At the r²SCAN+U level, Bi4Co3IO14 (space group Cm) shows a net moment of 0.1 μB per atom. Measurements on CrTe (hexagonal pyrrhotite structure, P63/mmc) find a saturation moment per atom of 1.2 μB (0 K). According to r²SCAN+rVV10, rock-salt chromium monotelluride has a net moment of 2.0 μB per atom.